[PBEsol ΔSCF on r2SCAN+rVV10 geometries] bare CoSi2(111), ending in a Si-Co-Si trilayer, surface Co atom (bonded to 7 Si, and to C of the adsorbate; 0.3 Å below the adsorbate-free surface's top heavy atom) beside reacted COS (split into CO (on Co) and S (on Co and Si)), coverage 0.91 per nm² (remark: its lab check passed, but had no case like this; other products may be lower): EB(Co 2p3/2) − EB(substrate Co 2p3/2) = 0.53 eV
[ωB97M-V//r2SCAN+rVV10 with a CCSD(T) cluster correction] Si0.5Ge0.5(100)-(2×1) slab with one H adsorbed on each atom of the surface dimers, reaction Si-H* + SiH3Me → Si-SiH2Me* + H2 (SiH3Me = methylsilane), 1.22 nm² cell (remark: not checked against measurements; one random arrangement of the alloy; other bonds change too): reaction energy to the adsorbed products, relative to the separated reactants = -0.25 eV, reaction energy between isolated reactants and isolated products = -0.20 eV, product desorption energy = 0.06 eV